Computed values

Ca$_2$PdCu$_4$Ge$_3$ (P$\bar{4}$m2), neutral missing Ge atom (VGe) (5-fold site), 30-atom supercell, referenced to the pure elements; mBEEF (remark: doubtful: it includes the strain energy of another functional's geometry); E$_{form}$ 1.02 eV
NiAuAgIn$_2$ (P3m1), neutral Ag on the Au site (AgAu), 30-atom supercell, referenced to the pure elements; hybrid DFT (HSE06) (remark: doubtful: it includes the strain energy of another functional's geometry); E$_{form}$ 0.24 eV
ZrRh$_3$Zn$_2$ (P$\bar{3}$m1), neutral Zn on the Zr site (ZnZr), 36-atom supercell, referenced to the pure elements; DFT (LDA) (remark: doubtful: it includes the strain energy of another functional's geometry); E$_{form}$ 1.87 eV
Ge$_6$C (R3m), neutral missing C atom (VC) (site 1 of 2), 42-atom supercell, C-rich conditions; DFT (r2SCAN); E$_{form}$ -1.68 eV
Pt6PdSn (P4/mmm), neutral Sn-on-Pd antisite, 32-atom cell, from the pure elements; r2SCAN+D3(BJ)+SOC (remark: doubtful); E$_{form}$ -1.06 eV
Si2GeSn (P-3m1), neutral Si vacancy (next to 1 Ge and 3 Sn), 32-atom cell, from the pure elements; TPSS (remark: doubtful: it includes the strain energy of another functional's geometry); E$_{form}$ 0.99 eV
LaPdGa$_2$Al$_4$ (P4/mmm), neutral missing Ga atom (VGa), 32-atom supercell, referenced to the pure elements; DFT-PBEsol (remark: doubtful); E$_{form}$ 1.71 eV
Nb2TiMoC4 (I-4m2), neutral Ti-on-Nb antisite (site 2 of 2), 32-atom cell, from the pure elements; DFT-PBEsol; E$_{form}$ -0.86 eV
Ir$_3$Ge (I4/mcm), neutral missing Ge atom (VGe), 32-atom supercell, Ir-rich conditions; r2SCAN+D3(BJ)-ATM; E$_{form}$ 2.83 eV
Ga$_5$AlSb$_6$ (Pmm2), neutral missing Sb atom (VSb) (site 1 of 4), 24-atom supercell, referenced to the pure elements; DFT (LDA) (remark: doubtful); E$_{form}$ 2.98 eV
Mg$_2$Pb$_2$SnS$_5$ (R3m), neutral missing S atom (VS) (site 5 of 5), 30-atom supercell, referenced to the pure elements; DFT (r2SCAN); E$_{form}$ 2.88 eV
La5Si2Te (Fmmm), neutral Te-on-Si antisite (site 1 of 2), 32-atom cell, from the pure elements; DFT-PBEsol; E$_{form}$ -1.29 eV
ordered YSc$_{1.5}$In$_{0.5}$N$_3$ (Pm), neutral missing Sc atom (VSc) (site 1 of 3), 24-atom supercell, referenced to the pure elements; DFT (r2SCAN); E$_{form}$ 9.52 eV
ordered InGaSe$_{2.5}$Te$_{0.5}$ (P1), neutral In self-interstitial (In$_{i}$), 30-atom supercell, referenced to the pure elements; optB88-vdW (remark: doubtful: it includes the strain energy of another functional's geometry); E$_{form}$ 0.64 eV
PtNi$_5$Al$_6$ (P4/mmm), neutral missing Al atom (VAl) (site 3 of 3), 48-atom supercell, referenced to the pure elements; DFT (r2SCAN); E$_{form}$ 2.83 eV
NbMo$_3$Se$_8$ (P$\bar{6}$m2), neutral missing Se atom (VSe) (site 4 of 4), 36-atom supercell, referenced to the pure elements; r2SCAN+D3(BJ); E$_{form}$ 3.33 eV
AuInTe$_2$ (Pbcn), neutral missing Au atom (VAu), 32-atom supercell, referenced to the pure elements; rVV10 (remark: doubtful); E$_{form}$ 0.53 eV
ordered GaSe$_{0.5}$S$_{0.5}$ (Cm), neutral missing Se atom (VSe) (site 3 of 3), 36-atom supercell, referenced to the pure elements; HSE06+D3(BJ) (remark: doubtful: it includes the strain energy of another functional's geometry); E$_{form}$ 3.17 eV
HfAgZn$_{14}$ (Amm2), neutral missing Zn atom (VZn) (next to 2 Ag, 2 Hf and 7 Zn), 32-atom supercell, referenced to the pure elements; hybrid DFT (HSE06) (remark: doubtful: it includes the strain energy of another functional's geometry); E$_{form}$ 0.54 eV
Sr$_2$Cu$_4$GeP$_3$ (P$\bar{4}$m2), neutral Ge self-interstitial (Ge$_{i}$), 40-atom supercell, referenced to the pure elements; DFT-PBEsol; E$_{form}$ 3.35 eV
ordered Ga$_{0.25}$Al$_{0.75}$As (Cm), neutral missing As atom (VAs) (site 3 of 8), 32-atom supercell, referenced to the pure elements; hybrid DFT (HSE06) (remark: doubtful: it includes the strain energy of another functional's geometry); E$_{form}$ 4.26 eV
LaCuAuGe$_2$ (I$\bar{4}$m2), neutral La self-interstitial (La$_{i}$), 25-atom supercell, referenced to the pure elements; PET-OMAD-S (machine-learned potential); E$_{form}$ 2.30 eV
Fe$_2$Co$_2$Pt (R3m), neutral Fe on the Pt site (FePt), 35-atom supercell, referenced to the pure elements; DFT (r2SCAN); E$_{form}$ -0.14 eV
α-PbCl2-type manganese(II) fluoride, neutral missing Mn atom (VMn), 24-atom supercell, Mn-rich conditions; DFT-PBEsol (remark: not the ground state); E$_{form}$ 1.77 eV
ordered Sn$_{0.4}$Si$_{0.6}$ (I$\bar{4}$m2), neutral missing Si atom (VSi) (site 3 of 3), 30-atom supercell, Si-rich conditions; DFT-PBEsol; E$_{form}$ 1.46 eV
Ir$_2$Cu$_3$Al$_3$ (P3m1), neutral missing Ir atom (VIr) (next to 6 Al and 5 Cu), 32-atom supercell, referenced to the pure elements; MACE-MPA-0 (machine-learned potential); E$_{form}$ 1.71 eV
ordered Cs$_{0.5}$Rb$_{0.5}$YSe$_2$ (P$\bar{6}$m2), neutral missing Se atom (VSe) (site 2 of 2), 32-atom supercell, referenced to the pure elements; DFT (r2SCAN); E$_{form}$ 5.04 eV
Y$_3$Si$_2$ (P4/mbm), neutral missing Si atom (VSi), 30-atom supercell, Y-rich conditions; mBEEF (remark: doubtful: it includes the strain energy of another functional's geometry); E$_{form}$ 0.59 eV
Cs$_2$Mn$_3$Se$_4$ (Ibam), neutral missing Se atom (VSe), 36-atom supercell, referenced to the pure elements; DFT-PBEsol (remark: not the ground state; doubtful: it relaxed to a cell whose proportions differ from the given one's by over 8%); E$_{form}$ 3.29 eV
YCuO$_3$ (Pnma), neutral O self-interstitial (O$_{i}$), 40-atom supercell, referenced to the pure elements; DFT (r2SCAN); E$_{form}$ 1.80 eV
Y$_2$RuNiGa$_4$ (Amm2), neutral H at an interstitial site (H$_{i}$), 32-atom supercell, referenced to the pure elements; DFT-PBEsol; E$_{form}$ -0.32 eV
Ba$_2$CaAu (R3m), neutral O at an interstitial site (O$_{i}$), 28-atom supercell, referenced to the pure elements; hybrid DFT (HSE06) (remark: doubtful: it includes the strain energy of another functional's geometry); E$_{form}$ -5.49 eV